First-principles data

gas-phase reaction TeHMe → Te + CH4
functional: PBE0-D3(BJ)
absolute wavenumber of the transition state's imaginary normal mode: 1042 cm-1
d(Te-H) of the breaking bond in the transition state: 1.729 Å
d(Te-C) of the breaking bond in the transition state: 2.385 Å
internuclear distance of the partially formed C-H bond in the activated complex: 1.429 Å

the aqueous oxidation of the Ge-Si bond of Ge(SiH3)3-SiH3 (a cluster model of SiGe) by H2O2, 3 further explicit waters, etchant at 1 mol/L, one-step oxidation
functional: r²SCAN-D4/SMD//B3LYP-D4
remark: this method missed its lab check; ωB97M-V's barriers for Ge and SiGe are far above those from measured etch rates
ΔG‡ at 25 °C (maximum rise in G from the reactants or any prior minimum): 94.2 kJ/mol
per-bond log10 TST rate (rate in s⁻¹) for 1 M etchant at T = 25 °C: -3.7

RuO₂ (110), bare, full inhibitor layer of aniline (bound by aniline → C6H6N* + H*), 1.18 nm² cell, 1.7 molecules per nm²
functional: rev-vdW-DF2//r²SCAN+rVV10
remark: r2SCAN+rVV10 missed its lab check on layers' densities and losses; another form of the layer is likelier; its electronic state is in doubt
mean reaction energy, ΔE_rxn, per molecule: -2.27 eV
adsorption reaction energy of the weakest-bound molecule in the layer (negative = exothermic): -2.30 eV

amorphous In-Ga-Zn oxide (In:Ga:Zn = 5:1:3), O atom (bonded to 3 In and 1 Zn; 3.03 Å from the defect) at an O vacancy holding one H (charge +1; as H on metal; the missing O was bonded to 2 In and 1 Zn; nearest metals In at 2.1 Å, In at 2.1 Å, Zn at 2.2 Å, In at 3.2 Å and Zn at 3.2 Å)
functional: HSE06 on r²SCAN geometries
remark: such values missed their lab check; a learned potential made the glass
NQCC C_Q for ¹⁷O: -1.76 MHz

the gas-phase dissociative ionization e⁻ + NbO(OH)2 → NbO(OH)⁺ + OH + 2 e⁻
functional: ωB97M-V//ωB97X-D3(BJ)
remark: not checked against measurements
0 K thermochemical threshold energy: 12.63 eV

amorphous SiO2 with 4.1 OH per nm², C atom (in a molecule with no bond to the surface; bonded to 3 H and C) of intact adsorbed EtCOOH, coverage 0.69 per nm²
functional: r²SCAN on r²SCAN+rVV10 geometries
remark: one small patch, and a learned potential made the glass; the surface is metastable, as it has a lower form
ground-state q_Bader(C): 0.05 e
final-state Bader charge of C, including the core-hole charge: -1.11 e
adsorbate's uptake of Bader electrons in response to core ionisation (overstates the charge transfer): 0.06

the aqueous equilibrium [NbO(H3SiO4)(OH)2(H2O)2] ⇌ [NbO(H3SiO4)(OH)3(H2O)]⁻ + H⁺, ligand, in any protonation state: silicate
functional: ωB97M-V/SMD//B3LYP-D4 with no outer waters and a literature proton hydration energy
remark: this method missed its lab check; the method's mean absolute error on like measurements is 4.1 log units
pK_a at 25 °C: 4.6
standard free energy of reaction (ΔG°_r, 25 °C): 26.4 kJ/mol

gaseous AuMe(PH3)⁺, doublet, cation of: methyl(phosphine)gold
functional: ωB97X-D3(BJ)
zero-point vibrational energy: 1.664 eV

gas-phase dissociative ionization e⁻ + Pd(allyl)F → Pd(allyl)⁺ + F + 2 e⁻
functional: CCSD(T)//ωB97X-D3(BJ)
remark: not checked against measurements
0 K thermochemical threshold energy: 10.87 eV

SiC [F4̄3m], Zr on Si's site at the extrinsic stacking fault on (111), charge 0
functional: HSE06 on r²SCAN geometries
remark: not checked against measurements
segregation energy at the site closest to the fault plane (negative = bound): -0.224 eV

wurtzite Al0.75Sc0.25N with Ca on 6.25% of the cation sites and compensating vacancies on 2.08% of the N sites, stress-free, one quasi-random Al33Sc12Ca3N47 cell
functional: r²SCAN+rVV10
effective coordination number of aluminum: 3.9
mean interatomic distance from Al to its bonded neighbors: 1.899 Å
effective coordination number of scandium: 4.0
mean interatomic distance from Sc to its bonded neighbors: 2.091 Å
effective coordination number of calcium: 3.8
mean interatomic distance from Ca to its bonded neighbors: 2.293 Å

AlH₃Cl* on Ir(111)
functional: rev-vdW-DF2
remark: a bond is so stretched that an adsorbate may be little more than its pieces
nearest-neighbour Al_ads–Ir_surf distance: 2.47 Å
nearest-neighbour H_ads–Ir_surf distance: 1.63 Å
intra-adsorbate Al–Cl bond length: 2.09 Å

3C-GaP, Sn(P) defect, charge -1, no free-carrier scattering, 1e20 defects/cm³, 300 K, relaxation-time approximation
functional: PBEsol (partly with r²SCAN force constants) + T-matrix and Boltzmann transport
remark: the same calculation in r2SCAN missed its lab check on dopants that give free carriers; the defect's scattering is probably a little low
ν at 50% cumulative κ_L: 1.3 THz
phonon mean free path ℓ at which the normalised accumulated κ is 50%: 440 nm

gas-phase dissociative ionization e⁻ + tBuOH → tBu + OH⁺ + 2 e⁻, parent molecule: tert-butanol
functional: ωB97M-V//ωB97X-D3(BJ)
0 K thermochemical threshold energy: 17.01 eV

Ge-doped InAs (F-43m, 5.6×10²⁰ cm⁻³, 3.12% of As sites substituted), periodic array of neutral dopants, at the undoped r2SCAN+rVV10 lattice, no spin-orbit coupling
functional: r2SCAN meta-GGA
remark: the same calculation in HSE06 missed its lab check
optical band gap widening of the undoped host with the same number of holes in the rigid-band model: 0.396 eV
hole optical mass from rigid-band filling of the pure host to the same carrier concentration: 0.473 m0
rigid-band unscreened plasma energy of the pristine host at equal hole density: 1.27 eV

ferroelectric orthorhombic HfO₂, Mg(Hf)-C(O) complex, in its lowest form at each charge
functional: r2SCAN meta-GGA
remark: not checked against measurements
lowest principal elastic dipole moment at charge +4 and E_F = E_v (positive sign: defect expands the lattice): -2.4 eV
middle eigenvalue of the elastic dipole tensor, charge state +4, E_F at the valence band maximum (positive for lattice expansion): 8.6 eV
largest principal elastic dipole component, q = +4, Fermi level referenced to and set at the VBM (positive sign for lattice dilation): 20.4 eV